| formula | space group | system | functional | remark | gallium-69 hyperfine parameter along the principal axis of weakest coupling [MHz] | intermediate-magnitude principal value of the ⁶⁹Ga hyperfine tensor [MHz] | principal value of A(⁶⁹Ga) with the greatest magnitude [MHz] |
|---|---|---|---|---|---|---|---|
| zinc blende GaP | F-43m | nearest-neighbor V_Ga–S_P pair, charge -1, spin 1/2, about Cs symmetry, nucleus: Ga with 4 P at 2.37 to 2.41 Å, 2.37 Å from the atom with the most spin, mean of 2 alike | HSE06 | the isotropic part lacks core polarization | 13.7 | 16.8 | 41.2 |
| wurtzite GaN | - | nearest-neighbor Mn_Ga–In_Ga pair, charge -1, spin 5/2, about Cs symmetry, nucleus: Ga with 4 N at 1.90 to 1.97 Å, 3.17 Å from the atom with the most spin | HSE06 | the isotropic part lacks core polarization | 6.50 | 7.20 | 8.71 |
| β-Ga2O3 | C2/m | C on O's site next to Ti on Ga's site, charge 0, spin 1/2, on the Ga site with 6 O at a mean 2.00 Å and the O site with 3 Ga at a mean 1.87 Å, about Cs symmetry, nucleus: Ga with 3 O at 1.86 to 1.89 Å and 1 C at 1.89 Å, 1.89 Å from the atom with the most spin, mean of 2 alike | HSE06 | this charge is never the stable one; the isotropic part lacks core polarization | -115 | -125 | -129 |
| zinc-blende GaAs | F-43m | B on Ga's site next to Ga on As's site, charge +1, spin 1/2, about Cs symmetry, nucleus: Ga with 3 As at 2.44 to 2.47 Å and 1 Ga at 2.57 Å, 2.57 Å from the atom with the most spin, mean of 2 alike | HSE06 | probably depends on the cell's size; the isotropic part lacks core polarization | 221 | 225 | 352 |